Task: estimate the r2SCAN+rVV10 result for amorphous Ta63La37 oxide (remark: a learned potential made the glass).
Answer: mean Born charge (La) 4.35 e, mean Born charge (O) -2.46 e and mean Born charge (Ta) 5.74 e

Task: estimate the r2SCAN+rVV10 result for non-crystalline As–Te (39 at.% As and 61 at.% Te) (remark: a learned potential made the glass).
Answer: mean Born charge (As) 0.91 e and mean Born charge (Te) -0.58 e

Q: What does r2SCAN+rVV10 give for non-crystalline ZrTiYOx (Zr:Ti:Y = 57:22:21) (remark: a learned potential made the glass)?
A: The mean Born charge (O) is -2.58 e, the mean Born charge (Ti) is 4.92 e, the mean Born charge (Y) is 3.97 e and the mean Born charge (Zr) is 5.20 e.

Q: What does r2SCAN+rVV10 give for amorphous As29Se53Te18 (remark: a learned potential made the glass)?
A: The mean Born charge (As) is 1.80 e, the mean Born charge (Se) is -1.14 e and the mean Born charge (Te) is 0.51 e.

Task: estimate the r2SCAN+rVV10 result for non-crystalline SiGeWTiOx (Si:Ge:W:Ti = 40:28:24:8) (remark: a learned potential made the glass).
Answer: mean Born charge (Ge) 3.50 e, mean Born charge (O) -1.75 e, mean Born charge (Si) 3.50 e, mean Born charge (Ti) 4.15 e and mean Born charge (W) 4.87 e

Task: estimate the r2SCAN+rVV10 result for non-crystalline SnGaAlOx (Sn:Ga:Al = 40:36:24) (remark: a learned potential made the glass).
Answer: mean Born charge (Al) 2.93 e, mean Born charge (Ga) 3.02 e, mean Born charge (O) -1.99 e and mean Born charge (Sn) 3.98 e

Task: estimate the r2SCAN+rVV10 result for non-crystalline (Hf₀.₅₉Zr₀.₄₁)O₂ (remark: a learned potential made the glass).
Answer: mean Born charge (Hf) 5.07 e, mean Born charge (O) -2.54 e and mean Born charge (Zr) 5.09 e

Q: What does r2SCAN+rVV10 give for non-crystalline HfNbLaBaOx (Hf:Nb:La:Ba = 48:22:20:10) (remark: a learned potential made the glass)?
A: The mean Born charge (Ba) is 2.90 e, the mean Born charge (Hf) is 4.90 e, the mean Born charge (La) is 4.30 e, the mean Born charge (Nb) is 5.39 e and the mean Born charge (O) is -2.45 e.

Task: estimate the r2SCAN+rVV10 result for non-crystalline Ge–Te (15 at.% Ge and 85 at.% Te) (remark: a learned potential made the glass).
Answer: mean Born charge (Ge) 2.25 e and mean Born charge (Te) -0.40 e

Q: What does r2SCAN+rVV10 give for non-crystalline TiHfYOx (Ti:Hf:Y = 66:19:15) (remark: a learned potential made the glass)?
A: The mean Born charge (Hf) is 5.26 e, the mean Born charge (O) is -2.58 e, the mean Born charge (Ti) is 5.04 e and the mean Born charge (Y) is 4.17 e.

Task: estimate the r2SCAN+rVV10 result for non-crystalline aluminum boron oxide (B/(Al+B) = 0.29) (remark: a learned potential made the glass).
Answer: mean Born charge (Al) 2.80 e, mean Born charge (B) 2.24 e and mean Born charge (O) -1.76 e

Q: What does r2SCAN+rVV10 give for non-crystalline In-W-O (cation ratio In:W = 90:10) (remark: a learned potential made the glass)?
A: The mean Born charge (In) is 3.33 e, the mean Born charge (O) is -2.16 e and the mean Born charge (W) is 5.79 e.